Relaxed structures from a DFT study of the MnP-type NiSi(010) / 7 atomic planes of N-terminated rock-salt TaN(111) / MnP-type NiSi(010) junction

They can include metastable forms and reference structures, such as a clean host or a free molecule. Learned potentials proposed many of the starting structures, and made any amorphous part.

The stack (N40Ni84Si84Ta30), relaxed in r2SCAN under constraints:
238
Lattice="5.5084 0 0 0 15.4037 0 0 0 45" pbc="T T F"
Si 2.639 0.616 4.891
Ni 4.826 1.491 4.891
Si 0.821 3.184 4.891
Ni 4.142 4.059 4.891
Si 2.639 5.751 4.891
Ni 4.826 6.626 4.891
Si 0.821 8.318 4.891
Ni 4.142 9.193 4.891
Si 2.639 10.885 4.891
Ni 4.826 11.761 4.891
Si 0.821 13.453 4.891
Ni 4.142 14.328 4.891
Ni 1.388 1.573 6.57
Si 3.575 2.448 6.57
Ni 2.072 4.14 6.57
Si 5.393 5.015 6.57
Ni 1.388 6.707 6.57
Si 3.575 7.582 6.57
Ni 2.072 9.274 6.57
Si 5.393 10.149 6.57
Ni 1.388 11.842 6.57
Si 3.575 12.717 6.57
Ni 2.072 14.409 6.57
Si 5.393 15.284 6.57
Si 2.639 0.616 8.248
Ni 4.826 1.491 8.248
Si 0.821 3.184 8.248
Ni 4.142 4.059 8.248
Si 2.639 5.751 8.248
Ni 4.826 6.626 8.248
Si 0.821 8.318 8.248
Ni 4.142 9.193 8.248
Si 2.639 10.885 8.248
Ni 4.826 11.761 8.248
Si 0.821 13.453 8.248
Ni 4.142 14.328 8.248
Ni 1.388 1.552 9.924
Si 3.567 2.421 9.911
Ni 2.086 4.13 9.902
Si 5.412 5.01 9.905
Ni 1.384 6.718 9.925
Si 3.564 7.601 9.903
Ni 2.066 9.298 9.903
Si 5.39 10.179 9.925
Ni 1.392 11.861 9.934
Ni 2.071 14.407 9.946
Si 5.387 15.256 9.944
Si 3.591 12.728 9.953
Ni 4.163 4.026 11.548
Si 2.679 5.737 11.538
Si 2.639 0.598 11.629
Ni 4.831 1.475 11.585
Si 0.833 3.161 11.564
Ni 4.82 6.644 11.554
Si 0.801 8.377 11.569
Ni 4.125 9.205 11.576
Si 2.64 10.891 11.6
Ni 4.811 11.767 11.651
Si 0.844 13.464 11.663
Ni 4.163 14.325 11.675
Ni 1.365 6.736 13.11
Ni 2.117 4.13 13.189
Si 5.445 5.015 13.171
Si 3.526 7.603 13.216
Ni 1.426 1.62 13.297
Si 3.638 2.446 13.303
Ni 2.015 9.268 13.324
Si 5.37 10.075 13.31
Ni 1.379 11.8 13.254
Si 5.429 15.359 13.324
Si 3.577 12.696 13.411
Ni 2.088 14.424 13.39
Ni 4.222 4.094 14.753
Si 2.643 5.768 14.771
Ni 4.796 6.581 14.77
Si 2.715 0.728 14.948
Si 0.872 3.361 14.922
Ni 4.136 9.06 14.932
Ni 4.827 11.571 14.949
Si 0.761 13.259 14.921
Ni 4.242 14.4 14.899
Ni 4.922 1.554 15.036
Si 2.614 10.839 14.951
Si 0.894 8.112 15.066
Ta 0.823 5.826 16.786
Ta 1.013 15.023 16.818
Ta 3.527 7.313 16.956
Ta 3.779 10.388 17.216
Ta 1.013 11.942 17.226
Ta 3.651 1.103 17.335
Ta 0.9 2.704 17.371
N 0.005 1.015 17.869
N 5.462 4.317 17.906
N 2.543 5.806 17.854
N 5.262 7.162 17.885
N 0.114 10.336 17.918
N 2.723 14.887 17.92
N 2.766 2.745 17.994
N 2.823 8.867 17.984
N 0.17 13.525 17.996
N 2.809 11.899 18.052
Ta 0.931 8.652 18.499
Ta 3.645 4.382 18.599
Ta 3.814 13.441 18.634
N 0.956 8.804 20.393
N 3.738 4.245 20.494
N 3.702 13.418 20.535
N 3.756 1.111 20.558
N 0.925 2.671 20.623
N 0.943 5.752 20.725
N 3.758 7.229 20.655
N 3.701 10.426 20.651
N 0.982 11.925 20.7
N 0.913 14.995 20.684
Ta 1.995 1.173 21.439
Ta 4.632 2.661 21.598
Ta 4.48 8.885 21.61
Ta 1.882 10.348 21.62
Ta 4.719 5.767 21.674
Ta 2.04 7.13 21.678
Ta 4.794 11.82 21.707
Ta 1.729 13.589 21.707
Ta 4.569 14.952 21.722
Ta 1.772 4.145 21.89
N 2.822 2.639 22.611
N 2.78 8.812 22.615
N 0.081 10.269 22.632
N 5.498 4.158 22.738
N 2.834 5.707 22.74
N 5.5 13.452 22.721
N 2.818 14.983 22.657
N 5.477 1.143 22.819
N 0.079 7.329 22.83
N 2.807 11.827 22.92
Ta 5.415 1.176 24.716
Ta 0.105 7.497 24.727
Ta 2.818 11.749 24.817
N 0.977 5.858 25.338
N 0.924 11.97 25.333
N 0.908 15.022 25.272
N 3.557 1.247 25.358
N 1.023 2.599 25.44
N 3.789 7.421 25.405
N 4.002 10.26 25.434
N 3.619 13.438 25.399
N 3.744 4.113 25.479
N 1.213 8.909 25.473
Ta 2.847 5.811 25.95
Ta 0.096 4.22 26.012
Ta 5.465 13.49 26.091
Ta 2.712 15.052 26.076
Ta 0.228 10.419 26.366
Ta 2.933 8.932 26.538
Ta 2.726 2.743 26.57
Ni 4.316 4.666 28.297
Si 2.854 11.216 28.255
Si 2.978 0.922 28.397
Ni 4.997 2.093 28.437
Si 0.997 3.838 28.405
Si 2.867 6.476 28.397
Ni 5.12 12.159 28.384
Si 1.138 13.935 28.358
Ni 4.433 14.659 28.369
Ni 5.028 7.2 28.567
Si 1.102 8.874 28.55
Ni 4.458 9.683 28.552
Si 0.17 0.383 29.908
Ni 1.654 2.12 29.91
Si 3.815 3.066 30.003
Ni 2.313 4.73 30.033
Si 0.101 5.56 30.029
Ni 1.733 12.369 29.994
Si 3.889 13.172 30.012
Ni 1.627 7.238 30.134
Si 0.218 10.708 30.107
Ni 2.366 14.892 30.072
Si 3.809 8.119 30.154
Ni 2.379 9.84 30.212
Si 2.896 1.162 31.65
Ni 5.087 2.022 31.638
Si 1.103 3.697 31.692
Ni 4.418 4.579 31.742
Si 1.102 13.99 31.724
Ni 4.442 14.868 31.673
Si 2.909 6.268 31.761
Ni 5.089 7.133 31.779
Si 1.065 8.842 31.786
Ni 4.433 9.747 31.769
Si 2.942 11.479 31.755
Ni 5.127 12.306 31.751
Si 0.151 0.428 33.369
Ni 1.672 2.104 33.372
Si 3.864 2.953 33.376
Ni 2.354 4.655 33.398
Si 0.176 5.524 33.413
Ni 1.656 7.233 33.423
Si 3.838 8.115 33.42
Ni 2.359 9.823 33.4
Si 0.179 10.703 33.422
Ni 1.675 12.401 33.419
Si 3.86 13.282 33.399
Ni 2.351 14.966 33.388
Si 2.92 1.152 35.075
Ni 5.107 2.027 35.075
Si 1.102 3.72 35.075
Ni 4.423 4.595 35.075
Si 2.92 6.287 35.075
Ni 5.107 7.162 35.075
Si 1.102 8.854 35.075
Ni 4.423 9.729 35.075
Si 2.92 11.421 35.075
Ni 5.107 12.296 35.075
Si 1.102 13.989 35.075
Ni 4.423 14.864 35.075
Si 0.166 0.416 36.753
Ni 1.669 2.108 36.753
Si 3.856 2.983 36.753
Ni 2.353 4.676 36.753
Si 0.166 5.551 36.753
Ni 1.669 7.243 36.753
Si 3.856 8.118 36.753
Ni 2.353 9.81 36.753
Si 0.166 10.685 36.753
Ni 1.669 12.378 36.753
Si 3.856 13.253 36.753
Ni 2.353 14.945 36.753
Si 2.92 1.152 38.432
Ni 5.107 2.027 38.432
Si 1.102 3.72 38.432
Ni 4.423 4.595 38.432
Si 2.92 6.287 38.432
Ni 5.107 7.162 38.432
Si 1.102 8.854 38.432
Ni 4.423 9.729 38.432
Si 2.92 11.421 38.432
Ni 5.107 12.296 38.432
Si 1.102 13.989 38.432
Ni 4.423 14.864 38.432

The stack (N40Ni83Si83Ta30), relaxed in r2SCAN under constraints:
236
Lattice="5.5084 0 0 0 15.4037 0 0 0 45" pbc="T T F"
Si 5.068 0.103 6.5
Ni 1.747 0.978 6.5
Si 3.25 2.67 6.5
Ni 1.063 3.545 6.5
Si 5.068 5.237 6.5
Ni 1.747 6.113 6.5
Si 3.25 7.805 6.5
Ni 1.063 8.68 6.5
Si 5.068 10.372 6.5
Ni 1.747 11.247 6.5
Si 3.25 12.939 6.5
Ni 1.063 13.814 6.5
Ni 3.817 1.059 8.179
Si 0.496 1.934 8.179
Ni 4.501 3.626 8.179
Si 2.314 4.501 8.179
Ni 3.817 6.194 8.179
Si 0.496 7.069 8.179
Ni 4.501 8.761 8.179
Si 2.314 9.636 8.179
Ni 3.817 11.328 8.179
Si 0.496 12.203 8.179
Ni 4.501 13.896 8.179
Si 2.314 14.771 8.179
Si 5.068 0.103 9.857
Ni 1.747 0.978 9.857
Si 3.25 2.67 9.857
Ni 1.063 3.545 9.857
Si 5.068 5.237 9.857
Ni 1.747 6.113 9.857
Si 3.25 7.805 9.857
Ni 1.063 8.68 9.857
Si 5.068 10.372 9.857
Ni 1.747 11.247 9.857
Si 3.25 12.939 9.857
Ni 1.063 13.814 9.857
Ni 3.807 6.151 11.519
Si 0.472 7.02 11.511
Ni 4.514 8.749 11.515
Si 2.348 9.639 11.493
Ni 3.82 11.358 11.523
Si 0.475 12.24 11.503
Ni 4.492 13.942 11.517
Si 2.32 14.817 11.528
Ni 3.834 1.086 11.56
Si 0.514 1.944 11.572
Ni 4.491 3.614 11.563
Si 2.3 4.454 11.555
Si 3.207 7.749 13.113
Ni 1.075 8.637 13.098
Si 5.146 10.386 13.11
Ni 1.761 11.277 13.111
Ni 1.731 6.067 13.182
Si 3.241 13.016 13.189
Ni 1.054 13.857 13.161
Si 5.027 0.111 13.289
Ni 1.729 0.989 13.275
Si 3.28 2.653 13.31
Ni 1.082 3.542 13.29
Si 5.039 5.214 13.253
Ni 4.538 8.708 14.647
Ni 3.772 11.32 14.676
Si 2.34 9.594 14.762
Si 0.604 12.312 14.847
Ni 3.817 6.275 14.923
Si 0.514 7.046 14.865
Si 2.285 14.755 14.948
Si 0.471 1.947 14.994
Ni 4.502 3.656 15.004
Si 2.351 4.572 14.971
Ni 4.462 13.832 14.981
Ni 3.834 0.997 15.051
Si 5.206 10.317 15.973
Ni 1.152 8.656 16.431
Ni 1.712 11.096 16.397
Ni 1.144 3.601 16.53
Ni 1.725 6.267 16.537
Si 3.403 8.041 16.49
Ni 1.615 0.908 16.572
Si 3.333 2.554 16.647
Si 4.997 5.281 16.595
Si 3.498 12.51 16.607
Ni 1.281 13.654 16.574
Si 4.944 15.198 16.722
N 4.006 8.664 18.063
N 4.274 5.544 18.202
N 1.362 7.216 18.194
N 1.411 10.372 18.218
N 4.104 12.031 18.215
N 4.026 2.58 18.287
N 1.347 1.124 18.428
N 1.374 4.068 18.361
N 1.321 13.399 18.424
N 4.241 15.024 18.378
Ta 3.182 7.186 19.349
Ta 0.461 8.758 19.286
Ta 3.152 10.301 19.316
Ta 3.159 4.149 19.448
Ta 0.427 11.861 19.435
Ta 3.123 1.074 19.511
Ta 0.416 2.615 19.497
Ta 0.494 5.672 19.458
Ta 3.149 13.442 19.496
Ta 0.55 14.939 19.549
N 1.509 7.27 20.719
N 4.054 8.768 20.658
N 1.497 10.229 20.705
N 1.47 4.212 20.831
N 4.015 5.674 20.767
N 3.886 11.861 20.781
N 1.335 1.164 20.95
N 3.836 2.6 20.883
N 1.357 13.304 20.914
N 3.546 14.959 21.034
Ta 5.045 7.217 21.767
Ta 5.037 10.373 21.775
Ta 4.87 13.502 21.814
Ta 4.88 0.971 21.851
Ta 4.996 4.079 21.864
Ta 2.079 8.749 22.219
Ta 1.999 2.771 22.344
Ta 2.068 5.766 22.283
Ta 2.032 11.701 22.274
Ta 1.898 14.943 22.305
N 3.394 7.249 22.997
N 3.381 10.283 23.001
N 3.333 4.201 23.099
N 0.085 8.781 23.166
N 2.922 1.083 23.313
N 5.495 2.488 23.345
N 0.063 5.683 23.254
N 0.038 11.943 23.259
N 3.007 13.372 23.257
N 5.405 14.937 23.407
Ta 3.759 8.784 24.512
Ta 0.917 10.312 24.547
Ta 0.903 4.134 24.634
Ta 3.768 5.708 24.598
Ta 0.951 7.248 24.562
Ta 3.774 11.82 24.625
Ta 3.689 2.602 24.693
Ta 1.03 13.382 24.655
Ta 0.954 1.036 24.762
Ta 3.693 14.926 24.755
N 2.753 7.244 25.543
N 2.744 10.244 25.548
N 2.716 4.233 25.599
N 2.727 1.078 25.848
N 0.181 5.792 25.82
N 5.498 8.738 25.756
N 0.236 11.801 25.845
N 2.824 13.297 25.785
N 5.485 2.753 25.917
N 5.478 14.79 25.984
Si 0.964 5.978 27.405
Ni 3.121 7.054 27.429
Si 4.793 8.741 27.392
Ni 2.617 9.815 27.429
Si 1.022 11.523 27.423
Ni 3.206 1.76 27.535
Si 4.874 3.273 27.495
Ni 2.669 4.341 27.501
Ni 3.226 12.536 27.488
Si 4.862 14.233 27.539
Si 3.824 5.472 29.001
Ni 5.302 7.167 28.985
Si 1.952 8.128 28.963
Ni 0.502 9.863 28.99
Si 3.859 10.755 28.98
Si 3.823 0.344 29.116
Si 1.981 2.814 29.084
Ni 0.482 4.525 29.06
Ni 5.315 12.483 29.071
Si 1.996 13.302 29.139
Ni 5.296 2.05 29.316
Ni 0.509 14.956 29.373
Ni 2.563 4.562 30.726
Si 1.05 6.255 30.691
Ni 3.229 7.149 30.675
Si 4.768 8.836 30.667
Ni 2.586 9.715 30.671
Si 1.056 11.408 30.719
Si 4.731 3.724 30.797
Ni 3.245 12.244 30.783
Ni 2.601 14.828 30.802
Si 1.135 1.152 30.857
Ni 3.249 2.012 30.87
Si 4.719 13.933 30.859
Ni 0.489 4.694 32.44
Si 3.803 5.561 32.397
Ni 5.334 7.238 32.395
Si 2.019 8.103 32.384
Ni 0.491 9.781 32.395
Si 3.808 10.623 32.405
Ni 5.317 12.32 32.444
Si 1.994 13.206 32.444
Ni 0.519 14.913 32.443
Si 3.843 0.392 32.465
Ni 5.323 2.11 32.453
Si 1.982 3.004 32.461
Si 1.067 1.129 34.102
Ni 3.254 2.005 34.102
Si 4.757 3.697 34.102
Ni 2.57 4.572 34.102
Si 1.067 6.264 34.102
Ni 3.254 7.139 34.102
Si 4.757 8.832 34.102
Ni 2.57 9.707 34.102
Si 1.067 11.399 34.102
Ni 3.254 12.274 34.102
Si 4.757 13.966 34.102
Ni 2.57 14.841 34.102
Si 3.821 0.394 35.781
Ni 5.325 2.086 35.781
Si 2.003 2.961 35.781
Ni 0.5 4.654 35.781
Si 3.821 5.529 35.781
Ni 5.325 7.221 35.781
Si 2.003 8.095 35.781
Ni 0.5 9.787 35.781
Si 3.821 10.662 35.781
Ni 5.325 12.355 35.781
Si 2.003 13.23 35.781
Ni 0.5 14.922 35.781
Si 1.067 1.129 37.46
Ni 3.254 2.005 37.46
Si 4.757 3.697 37.46
Ni 2.57 4.572 37.46
Si 1.067 6.264 37.46
Ni 3.254 7.139 37.46
Si 4.757 8.832 37.46
Ni 2.57 9.707 37.46
Si 1.067 11.399 37.46
Ni 3.254 12.274 37.46
Si 4.757 13.966 37.46
Ni 2.57 14.841 37.46

The stack (N40Ni84Si84Ta30), relaxed in r2SCAN under constraints:
238
Lattice="5.5084 0 0 0 15.4037 0 0 0 45" pbc="T T F"
Si 3.19 0.103 5.394
Ni 5.377 0.978 5.394
Si 1.372 2.67 5.394
Ni 4.693 3.545 5.394
Si 3.19 5.237 5.394
Ni 5.377 6.113 5.394
Si 1.372 7.805 5.394
Ni 4.693 8.68 5.394
Si 3.19 10.372 5.394
Ni 5.377 11.247 5.394
Si 1.372 12.939 5.394
Ni 4.693 13.814 5.394
Ni 1.939 1.059 7.073
Si 4.126 1.934 7.073
Ni 2.623 3.626 7.073
Si 0.436 4.501 7.073
Ni 1.939 6.194 7.073
Si 4.126 7.069 7.073
Ni 2.623 8.761 7.073
Si 0.436 9.636 7.073
Ni 1.939 11.328 7.073
Si 4.126 12.203 7.073
Ni 2.623 13.896 7.073
Si 0.436 14.771 7.073
Si 3.19 0.103 8.751
Ni 5.377 0.978 8.751
Si 1.372 2.67 8.751
Ni 4.693 3.545 8.751
Si 3.19 5.237 8.751
Ni 5.377 6.113 8.751
Si 1.372 7.805 8.751
Ni 4.693 8.68 8.751
Si 3.19 10.372 8.751
Ni 5.377 11.247 8.751
Si 1.372 12.939 8.751
Ni 4.693 13.814 8.751
Ni 1.936 1.055 10.414
Si 4.106 1.95 10.394
Ni 2.628 3.678 10.408
Si 0.47 4.566 10.377
Ni 1.946 6.256 10.41
Si 4.133 7.101 10.416
Ni 2.624 13.837 10.432
Si 0.452 14.739 10.419
Ni 2.601 8.773 10.459
Si 0.412 9.613 10.463
Ni 1.944 11.286 10.47
Si 4.129 12.124 10.453
Si 3.264 0.073 12.003
Ni 5.402 0.997 12.03
Si 1.314 2.744 12.001
Ni 4.692 3.644 11.974
Si 3.202 5.393 12.088
Ni 5.387 6.15 12.104
Si 1.376 12.822 12.135
Ni 4.679 13.735 12.058
Si 1.409 7.788 12.199
Ni 4.686 8.632 12.16
Si 3.137 10.28 12.23
Ni 5.333 11.162 12.184
Ni 2.683 3.741 13.518
Ni 2.015 1.081 13.55
Si 4.117 2.082 13.601
Si 0.51 14.798 13.563
Ni 2.599 13.938 13.736
Si 0.259 4.661 13.842
Si 4.198 7.064 13.944
Si 4.025 12.162 13.851
Ni 1.996 6.129 13.956
Ni 2.54 8.62 14.012
Si 0.322 9.485 13.96
Ni 1.89 11.113 13.98
Si 1.363 2.74 14.894
Ni 5.495 1.014 14.972
Si 1.018 12.868 14.982
Ni 4.628 14.014 15.077
Si 3.38 0.47 15.349
Ni 4.793 3.393 15.459
Ni 5.154 11.126 15.494
Si 2.997 4.836 15.608
Ni 5.061 5.938 15.683
Si 1.425 7.455 15.692
Ni 4.854 8.486 15.713
Si 3.143 10.059 15.663
Ta 1.246 14.786 16.695
N 2.691 0.884 16.988
Ta 1.521 11.869 17.231
N 2.367 4.459 17.268
Ta 1.499 2.538 17.363
N 2.113 7.306 17.371
N 2.521 10.142 17.382
N 5.063 2.664 17.502
N 5.123 5.695 17.627
N 5.133 8.782 17.626
N 5.114 11.793 17.583
N 2.439 13.512 17.668
N 5.159 14.862 17.705
Ta 4.006 7.236 18.119
Ta 1.351 5.648 18.632
Ta 4.23 1.14 18.695
Ta 4.141 4.04 18.675
Ta 1.361 8.864 18.701
Ta 4.242 13.347 18.707
Ta 4.233 10.337 18.793
N 2.598 2.602 19.143
N 3.265 5.825 19.747
N 3.318 8.589 19.761
N 3.143 11.916 19.849
N 0.409 1.051 19.928
N 0.391 4.276 19.931
N 0.556 7.26 19.941
N 3.309 14.941 19.945
N 0.519 10.23 20.021
N 0.397 13.356 19.994
Ta 2.272 1.226 20.789
Ta 2.393 4.043 20.89
Ta 4.973 2.644 21.012
Ta 2.092 13.355 20.992
Ta 2.484 10.33 21.075
Ta 5.015 11.715 21.096
Ta 4.932 5.834 21.213
Ta 2.377 7.268 21.206
Ta 4.969 8.638 21.291
Ta 5.063 14.924 21.268
N 1.548 15.031 22.139
N 1.367 2.592 22.23
N 1.429 5.596 22.223
N 1.417 11.849 22.336
N 4.105 1.259 22.386
N 4.098 4.098 22.381
N 1.408 8.811 22.375
N 4.143 13.19 22.422
N 4.116 10.384 22.539
N 4.751 7.208 22.962
Ta 3.242 14.943 23.383
Ta 0.504 0.881 23.534
Ta 0.583 4.14 23.505
Ta 3.211 5.766 23.465
Ta 3.247 8.671 23.57
Ta 0.577 10.328 23.615
Ta 0.53 13.562 23.559
Ta 3.401 2.557 23.954
Ta 3.405 11.94 24.016
N 2.307 1.055 24.528
N 2.265 4.108 24.516
N 2.313 13.478 24.569
Ta 0.426 7.212 24.706
N 2.385 7.174 24.734
N 2.294 10.384 24.674
N 5.252 2.501 24.767
N 5.266 11.957 24.838
N 4.909 14.94 24.756
N 5.003 5.348 24.851
N 4.941 9.041 24.98
Ni 2.536 1.202 26.446
Si 0.432 2.271 26.428
Ni 2.245 3.828 26.444
Si 4.208 14.939 26.407
Si 4.341 4.934 26.493
Ni 2.6 11.189 26.514
Si 0.438 12.18 26.492
Ni 2.059 13.852 26.476
Si 4.232 9.501 26.612
Ni 2.558 6.37 26.656
Ni 2.023 8.793 26.913
Si 0.477 7.141 27.166
Si 1.39 0.117 28.017
Ni 4.73 1.075 28.02
Ni 5.402 13.832 28.039
Si 3.179 2.711 28.111
Ni 5.362 3.637 28.121
Si 3.226 12.92 28.077
Si 1.501 5.162 28.215
Si 1.371 10.478 28.244
Ni 4.69 11.247 28.159
Si 3.277 7.811 28.373
Ni 4.643 6.076 28.502
Ni 5.413 8.796 28.473
Si 4.175 14.824 29.747
Ni 2.618 1.079 29.789
Si 0.414 1.94 29.786
Si 0.414 12.291 29.827
Ni 1.976 13.952 29.784
Ni 1.931 3.607 29.906
Si 4.104 4.399 29.921
Ni 2.613 11.442 29.908
Ni 2.639 6.165 30.011
Si 0.538 7.086 29.986
Ni 1.958 8.845 29.975
Si 4.07 9.75 29.966
Si 1.404 0.13 31.505
Ni 4.72 0.975 31.516
Ni 4.703 6.111 31.547
Si 3.186 13.035 31.525
Ni 5.377 13.866 31.514
Si 3.194 2.642 31.552
Ni 5.377 3.513 31.573
Si 1.347 5.214 31.595
Si 3.227 7.841 31.582
Ni 5.393 8.735 31.55
Si 1.356 10.459 31.566
Ni 4.69 11.333 31.56
Ni 2.63 1.09 33.223
Si 0.443 1.965 33.223
Ni 1.946 3.658 33.223
Si 4.133 4.533 33.223
Ni 2.63 6.225 33.223
Si 0.443 7.1 33.223
Ni 1.946 8.792 33.223
Si 4.133 9.667 33.223
Ni 2.63 11.359 33.223
Si 0.443 12.235 33.223
Ni 1.946 13.927 33.223
Si 4.133 14.802 33.223
Si 1.378 0.134 34.901
Ni 4.7 1.009 34.901
Si 3.197 2.701 34.901
Ni 5.384 3.576 34.901
Si 1.378 5.269 34.901
Ni 4.7 6.144 34.901
Si 3.197 7.836 34.901
Ni 5.384 8.711 34.901
Si 1.378 10.403 34.901
Ni 4.7 11.278 34.901
Si 3.197 12.971 34.901
Ni 5.384 13.846 34.901
Ni 2.63 1.09 36.58
Si 0.443 1.965 36.58
Ni 1.946 3.658 36.58
Si 4.133 4.533 36.58
Ni 2.63 6.225 36.58
Si 0.443 7.1 36.58
Ni 1.946 8.792 36.58
Si 4.133 9.667 36.58
Ni 2.63 11.359 36.58
Si 0.443 12.235 36.58
Ni 1.946 13.927 36.58
Si 4.133 14.802 36.58
